DFT results

Calculations on the (101) surface of LaCu2Zn4 in I4/mmm (4.0 Å film) with r2SCAN+D3(BJ)+SOC yield a surface energy of 1.63 J/m^2.

With HSE, we obtain for the (11-20) surface of VTa2NbC4 in R-3m (6.2 Å film) (remark: doubtful: it includes the strain energy of another functional's geometry) a surface energy of 3.43 J/m^2.

With vdW-DF-C09, we obtain for the (001) surface plane of Co-Pt-Ni compound Co$_{2}$PtNi$_{8}$ in C2/m (5.4 Å thick film) (remark: doubtful: it includes the strain energy of another functional's geometry) a surface energy of 3.54 J/m^2.

Calculations on the (100) surface plane of MgAl$_{2}$GeN$_{4}$ in I$\bar{4}$2m (4.5 Å thick film) with PET-OMat-S (machine-learned potential) yield a surface energy of 3.23 J/m^2.

Calculations on the (0001) surface plane of Ti-Rh compound TiRh$_{3}$ in P6$_{3}$/mmc (10.8 Å thick film) with r²SCAN yield a surface energy of 2.26 J/m^2.

Calculations on the (10$\bar{1}$0) surface plane of Sc$_{3}$Ru$_{3}$BP$_{2}$ in P$\bar{6}$2m (11.3 Å thick film) with HSE (remark: doubtful: it includes the strain energy of another functional's geometry) yield a surface energy of 2.30 J/m^2.

With rev-vdW-DF2, we obtain for the (11$\bar{2}$0) surface plane of Ti-Ga-Sn compound Ti$_{4}$GaSn in P$\bar{6}$m2 (4.6 Å thick film) (remark: doubtful: it includes the strain energy of another functional's geometry) a surface energy of 1.60 J/m^2.

Calculations on the (100) surface of Cu8In in I4/mmm (11.6 Å film) with BEEF-vdW (remark: doubtful: it includes the strain energy of another functional's geometry) yield a surface energy of 1.39 J/m^2.

With GGA-PBEsol, we obtain for the (100) surface plane of MgZn$_{4}$S$_{4}$Se in Imm2 (3.9 Å thick film) a surface energy of 0.42 J/m^2.

Calculations on the (11$\bar{2}$0) surface plane of TiTaNb$_{2}$C$_{3}$ (titanium tantalum niobium carbide) in R3m (4.7 Å thick film) with HSE (remark: doubtful: it includes the strain energy of another functional's geometry) yield a surface energy of 3.50 J/m^2.

With HSE, we obtain for the (100) surface of LaRhAgGa2 in P4/nmm (4.3 Å film) (remark: doubtful: it includes the strain energy of another functional's geometry) a surface energy of 1.07 J/m^2.

Calculations on the (100) surface plane of PbSnSe$_{2}$ (lead tin selenide) in P4/nmm (8.7 Å thick film) with r²SCAN (remark: doubtful: this method may have relaxed the cell to another structure than the given one) yield a surface energy of 0.20 J/m^2.